Simulation summary

When gaseous FeCp(OH) (name: (cyclopentadienyl)(hydroxo)iron) is calculated with B2GP-PLYP-D3(BJ)//ωB97X-D3(BJ) (remark: not checked against measurements; spin-contaminated; an electronic state is unsure), the vertical electron affinity EA_v is -0.06 eV, the electron affinity E(optimized neutral) − E(optimized anion) is 0.22 eV and the anion VDE is 0.34 eV. We ran transition-state theory on HSE06-D3(BJ)//r2SCAN+rVV10 on HfCl4 adsorbed on α-cristobalite SiO2(101) surface with a single-silanol density of 4.9 nm⁻² (at a gas pressure of 10 Pa, in a 1.63 nm² simulation cell) (remark: not checked against measurements) and found that its lg θ_eq for molecular adsorption at 250 °C, with no reactions considered is -2.9. We ran PBE0-D3(BJ)/SMD//B3LYP-D4 on Si-C bond breaking by acid hydrolysis (H3O⁺, aqueous) in the Si(OH)2F-CH3 cluster model of a low-dielectric-constant organosilicate (plus 3 explicit H2O, etchant conc. 1 M, proceeding associatively) (remark: this method missed its lab check; probably too high, as the hydronium must stay beside the bond) and found that its Gibbs free energy of the reactant complex relative to the separated reactants at 25 °C is 26.4 kJ/mol, its Gibbs free energy change at 25 °C from the separated reactants to transition state 1 (Si-O bond-forming step) is 67.9 kJ/mol, its free energy ΔG of the reaction intermediate referenced to infinitely separated reactants (adduct, 25 °C) is 67.4 kJ/mol, its free energy of the second transition state (Si–C bond breaking, 2 hydrogen transfers) with respect to the isolated reactants at 25 °C is 188.3 kJ/mol and its ΔG of the product complex vs. separated reactants (25 °C) is -43.0 kJ/mol. We ran rev-vdW-DF2 on individual Au atom on a free-standing 1H-TaS2 monolayer in which O occupies one S site of the upper S plane (adsorption site on approach from below) and found that its Bader partial charge of gold is 0.22 e, its atomic moment of gold by Hirshfeld analysis is 0.00 μB, its N↑ − N↓ is 0 μB, its shortest Au–S interatomic distance is 2.46 Å and its shortest Au–Ta interatomic distance is 2.96 Å. When layered hexagonal Al0.67Sc0.33N alloyed with Gd (8.33% of the cation sublattice), flat layers imposed (fully relaxed Al28Sc16Gd4N48 supercell, one special quasi-random structure) is calculated with r2SCAN+rVV10, the effective coordination number of aluminum is 4.4, the mean bond length at Al sites is 1.982 Å, the effective coordination number of scandium is 4.7, the mean bond length at Sc sites is 2.123 Å, the effective coordination number of gadolinium is 4.9 and the mean bond length at Gd sites is 2.258 Å. When the reaction TaCl2(NH2)⁺(g) → TaCl(NH2)⁺(g) + Cl(g) is calculated with ωB97M-V//ωB97X-D3(BJ) (remark: not checked against measurements; a ground state's spin is unsure), the energy change on dissociation at 0 K is 5.12 eV. When the aqueous cleavage of the Si-Cl bond of SiCl(OH)2-Cl by OH⁻ (3 further explicit waters, etchant at 1 mol/L, direct path with no adduct) is calculated with r2SCAN-D4/SMD//B3LYP-D4 (remark: this method missed its lab check), the Gibbs free energy of the reactant complex relative to the separated reactants at 25 °C is -45.2 kJ/mol, the relative Gibbs energy of the TS at 25 °C (Si-O formation, Si-Cl cleavage and 3 H transfers, separated reactants = 0) is 7.9 kJ/mol and the ΔG of the product complex vs. separated reactants (25 °C) is -132.0 kJ/mol. When an orthorhombic (Pca2_1) Hf0.5Zr0.5O2(001) ferroelectric capacitor with W(110) electrodes at zero bias (8 cation planes thick, ordered alloy, bcc W strained to fit the film, abrupt single-domain model, polarization counted from cubic fluorite, with 1 O removed for each outermost cation at its top interface, polarized away from the top interface, at the interface that the polarization points toward) is calculated with r2SCAN+rVV10 (remark: not checked against measurements), the out-of-plane separation Δz between the film's outermost cations and the electrode's terminating plane is 2.55 Å, the buckling Δz of the first electrode plane is 0.34 Å, the Bader charge per unit area of the electrode half nearer the interface is -0.13 e/nm², the average Bader charge per O atom in the film's outermost O layer is -1.26 e and the height of the film's outermost O atom relative to its last cation plane is 0.89 Å. We ran r2SCAN+rVV10 on the etch step (*Si)2Ge(OH)2 + H2O(g) + H2O(g) → (*Si)Ge(OH)3 + *SiH + H2O(g) (H2O breaking the Ge-Si back bond, with a second H2O as the proton's relay; once the site has reacted with 1 H2O) on Si0.5Ge0.5(100)-(2×1), with one H on each dimer atom (at the Ge that starts bonded to O at 1.79, O at 1.81, Si at 2.40 and Si at 2.41 Å, whose 2.40 Å bond breaks, 1.22 nm² cell) (remark: one random arrangement of the alloy) and found that its lower bound on the magnitude of the TS imaginary frequency is 492 cm⁻¹. When a pair of neutral Cl and Ge atoms in vacuum (unrestricted formalism, lowest electronic state obtained) is calculated with scalar-relativistic MP2 (remark: unlike r2SCAN's), the excess of α over β electrons at an interatomic distance of 0.5 Å is 1. We ran r2SCAN-D4//ωB97X-D3(BJ) on the gas-phase dissociative ionization e⁻ + Zn(OiPr) → Zn + OiPr⁺ (rearranged) + 2 e⁻ (remark: not checked against measurements) and found that its reaction threshold energy from thermochemistry at 0 K is 7.04 eV. We ran transition-state theory on HSE06-D3(BJ)//r2SCAN+rVV10 on the reaction Ru(tmm)(CO)3 → Ru(tmm)(CO)2* + CO (Ru(tmm)(CO)3 = tricarbonyl(trimethylenemethane)ruthenium) at a full inhibitor layer of butylphosphonic acid (bound by BuPO3H2 + OH* → PC4H10O3* + H2O; 4.5 per nm²) on hydroxylated monoclinic ZrO2(-111), with 4.5 bridging OH per nm² (1.33 nm² cell, gas at 10 Pa) (remark: not checked against measurements; a surface atom is drawn up, over an unknown barrier; from a constrained structure, not a true saddle; the reference layer relaxed to a lower form; with estimated vibrations) and found that its log10 of the first-order rate constant for reaction of the adsorbed species, in s⁻¹, at 250 °C is -67.6. When the H3PO4-assisted aqueous reaction Si(NHSiH3)(OSiH3)(OH)-NHSiH3 + H2O (Si–N cleavage, Si oxynitride cluster model) (plus 3 explicit H2O, etchant conc. 1 M, proceeding associatively) is calculated with LC-ωPBE-D3(BJ)/SMD//B3LYP-D4 (remark: this method missed its lab check), the Gibbs free energy of the reactant complex relative to the separated reactants at 25 °C is 23.8 kJ/mol, the Gibbs free energy change at 25 °C from the separated reactants to transition state 1 (Si-O bond-forming step) is 51.2 kJ/mol, the ΔG(INT1, adduct) at 25 °C relative to separated reactants is 33.9 kJ/mol, the relative free energy at 25 °C of the adduct formed as the second intermediate, with the sum of the isolated reactants set to zero is 23.4 kJ/mol, the ΔG(separated reactants → Si-N cleavage TS3) at 25 °C is 36.2 kJ/mol and the ΔG of the product complex vs. separated reactants (25 °C) is -31.5 kJ/mol. We ran PBEsol + defect scattering theory on the point defect Si_Ni in NiSi2 [Fm-3m, #225] (remark: not checked against measurements; the real crystal may never be dilute in its defects) and found that its specific residual resistivity (dilute limit) is 15.0 μΩ cm per at.%. When the gas-phase ion-pair formation e⁻ + Se(SiMe3)Cl → Se(SiMe3)⁺ + Cl⁻ + e⁻ is calculated with r2SCAN-D4//ωB97X-D3(BJ) (remark: not checked against measurements), the reaction threshold energy from thermochemistry at 0 K is 7.45 eV. We ran r2SCAN-D4//ωB97X-D3(BJ) on the MoH(O)2Br···SiBr(CH3)3 product complex formed by gas-phase ligand exchange between MoO2Br2 and SiH(CH3)3 (singlet spin state) (remark: not checked against measurements) and found that its enthalpy relative to the separated reactants at 298 K is 11.8 kJ/mol.